DFT results

GaAlB2N4 [P3m1], lead replacing gallium (site 2 of 2), x_Pb = 25% by r²SCAN (remark: doubtful) => net spin magnetic moment per cell 0.416 Bohr magnetons, maximum local spin moment 0.122 Bohr magnetons
La2Zn2In [P4/mbm] by N12 (remark: doubtful: it includes the strain energy of another functional's geometry) => ΔE_f -0.40 eV atom⁻¹
Cd4HgZn3Se8 [P3m1] by LDA => computed HOMO-LUMO energy gap ΔE_HL 0.023 eV
Rb2Li2ThO4 [C2/m], tantalum replacing thorium, x_Ta = 25% by HSE06 (remark: doubtful) => computed widest band gap in the vicinity of the Fermi level 4.161 eV, computed HOMO-LUMO energy gap ΔE_HL 0.386 eV, net spin magnetic moment per cell 1 Bohr magnetons